Crystal	Space group	Method	Calculated smallest direct gap [eV]
CaYPS	P4/mmm	r2SCAN	0.230